{"formula": "Nd3Tl", "sg": "#221", "xc": "PBE", "density of states within about 0.2 eV of the Fermi level [states/eV per atom]": 3.458, "mean Fermi velocity [10⁵ m/s]": 0.982, "spin polarisation near the Fermi level [%]": 72.60, "largest spin moment on one atom [μB]": 3.313}
{"formula": "CoAgCu3", "sg": "#44", "case": "uniaxial strain ε = -1.5% along [010]", "xc": "PBE", "density of states within about 0.2 eV of the Fermi level [states/eV per atom]": 0.907, "spin polarisation near the Fermi level [%]": -65.41, "largest spin moment on one atom [μB]": 1.616, "energy relative to the unstrained cell [meV/atom]": 0.301, "uniaxial stress, positive in tension [GPa]": -0.483}
{"formula": "TiAs (titanium arsenide)", "sg": "#194", "xc": "PBEsol", "density of states within about 0.2 eV of the Fermi level [states/eV per atom]": 0.423}
{"formula": "PbIrPAs", "sg": "#156", "case": "under biaxial strain of +2% in the (0001) plane, other dimensions fixed", "xc": "PBEsol", "density of states within about 0.2 eV of the Fermi level [states/eV per atom]": 0.454, "mean Fermi velocity [10⁵ m/s]": 6.097, "energy relative to the unstrained cell [meV/atom]": 9.598, "mean in-plane stress, positive in tension [GPa]": 3.115}
{"formula": "HfMoCN", "sg": "#156", "case": "+1.5% (0001) biaxial strain", "xc": "PBEsol", "density of states within about 0.2 eV of the Fermi level [states/eV per atom]": 0.414, "mean Fermi velocity [10⁵ m/s]": 3.886, "energy relative to the unstrained cell [meV/atom]": 9.296, "mean in-plane stress, positive in tension [GPa]": 9.059}
{"formula": "Sm2TiAlO6", "sg": "#148", "xc": "LAK", "density of states within about 0.2 eV of the Fermi level [states/eV per atom]": 0.858, "spin polarisation near the Fermi level [%]": 99.99, "largest spin moment on one atom [μB]": 5.158}
{"formula": "CsCl-type lithium auride", "sg": "#221", "case": "+2% (111) biaxial strain", "xc": "PBE", "density of states within about 0.2 eV of the Fermi level [states/eV per atom]": 0.235, "mean Fermi velocity [10⁵ m/s]": 11.15}
{"formula": "PdCoO2 delafossite", "xc": "PBEsol", "remark": "doubtful", "density of states within about 0.2 eV of the Fermi level [states/eV per atom]": 0.223}
{"formula": "rock-salt indium monotelluride", "xc": "r2SCAN", "density of states within about 0.2 eV of the Fermi level [states/eV per atom]": 0.470}
{"formula": "PdBi", "sg": "#194", "xc": "MS2", "density of states within about 0.2 eV of the Fermi level [states/eV per atom]": 0.465}
{"formula": "RhCuAl4", "sg": "#97", "case": "uniaxial strain ε = +1% along [110]", "xc": "rSCAN", "density of states within about 0.2 eV of the Fermi level [states/eV per atom]": 0.371}
{"formula": "L10 FeNi", "case": "+1% (001) biaxial strain", "xc": "LDA (VWN)", "density of states within about 0.2 eV of the Fermi level [states/eV per atom]": 0.697, "mean Fermi velocity [10⁵ m/s]": 4.217, "spin polarisation near the Fermi level [%]": -28.47, "largest spin moment on one atom [μB]": 2.512, "lab value": "unstrained Fe0.5Ni0.5 (alloy, Fm-3m): ordered moment 2.6 μB (for Fe, neutron diffraction and magnetometry)"}
{"formula": "TaSn", "sg": "#194", "xc": "optB88-vdW", "density of states within about 0.2 eV of the Fermi level [states/eV per atom]": 1.136, "mean Fermi velocity [10⁵ m/s]": 2.974}
{"formula": "AgAl", "sg": "#65", "xc": "PBE", "density of states within about 0.2 eV of the Fermi level [states/eV per atom]": 0.283, "mean Fermi velocity [10⁵ m/s]": 10.76}
{"formula": "PdNiIn3", "sg": "P3m1", "case": "+0.75% uniaxial strain along [0001]", "xc": "PBEsol", "density of states within about 0.2 eV of the Fermi level [states/eV per atom]": 0.304, "uniaxial stress, positive in tension [GPa]": 1.299}
{"formula": "TiMoRu3Co3", "sg": "#99", "case": "under an applied pressure of 2 GPa", "xc": "PBEsol", "density of states within about 0.2 eV of the Fermi level [states/eV per atom]": 1.127}
{"formula": "CoAg3", "sg": "#25", "case": "uniaxial strain ε = +1.5% along [100]", "xc": "PW91", "density of states within about 0.2 eV of the Fermi level [states/eV per atom]": 0.976, "spin polarisation near the Fermi level [%]": -74.15, "largest spin moment on one atom [μB]": 1.790}
{"formula": "NbNi4", "sg": "#87", "xc": "PBE+D2", "density of states within about 0.2 eV of the Fermi level [states/eV per atom]": 1.076}
{"formula": "CaBi2", "sg": "Cmcm", "xc": "LDA", "remark": "doubtful", "density of states within about 0.2 eV of the Fermi level [states/eV per atom]": 0.402}
{"formula": "ZrTiWSi6", "sg": "#3", "case": "-0.75% (001) biaxial strain", "xc": "rev-vdW-DF2", "density of states within about 0.2 eV of the Fermi level [states/eV per atom]": 0.248}
{"formula": "HfSn2Te3S2Se", "case": "two-dimensional crystal, under an in-plane biaxial strain of +1%", "xc": "r2SCAN", "density of states within about 0.2 eV of the Fermi level [states/eV per atom]": 0.204, "energy relative to the unstrained cell [meV/atom]": 1.934, "mean in-plane stress, positive in tension [N/m]": 0.692}
{"formula": "A15 vanadium-gallium", "sg": "#223", "xc": "PBE", "density of states within about 0.2 eV of the Fermi level [states/eV per atom]": 1.782, "spin polarisation near the Fermi level [%]": -5.59, "largest spin moment on one atom [μB]": 0.202, "energy relative to the P63/mmc structure [meV/atom]": -76.51}
{"formula": "Zr4H5", "sg": "#111", "xc": "LDA", "density of states within about 0.2 eV of the Fermi level [states/eV per atom]": 0.462}
{"formula": "A15 Cr3Ga", "sg": "Pm-3n", "case": "on the lattice of V3Ga", "xc": "PBEsol", "density of states within about 0.2 eV of the Fermi level [states/eV per atom]": 0.790, "largest spin moment on one atom [μB]": 0.000}